{"compound": "monoclinic Au4CaNb11", "space_group": "Cc", "system": "long dopant–dopant distance", "method": "r²SCAN", "electronic DOS in a window of about ±0.4 eV centered on the Fermi energy [states/eV per atom]": 0.956, "pair interaction energy (negative = attractive) [eV]": -0.011}
{"compound": "tetragonal Sn3Y5", "space_group": "I4/mcm", "system": "(101) face, film thickness 5.4 Å", "method": "r²SCAN", "electronic DOS in a window of about ±0.2 eV centered on the Fermi energy [states/eV per atom]": 0.916}
{"compound": "monoclinic NbPtS3Te", "space_group": "Pm", "method": "HSE06+D3(BJ)", "calculated Eg [eV]": 0.00}
{"compound": "Zr2Ta2Rh", "space_group": "I4/mmm", "system": "(110) surface, 7.0 Å film", "method": "BEEF-vdW", "workfunction [eV]": 4.35}